Task: estimate the r2SCAN meta-GGA result for Zr2AlO in P63/mmc (on the lattice of Ti2AlO).
Answer: calculated band gap 0.00 eV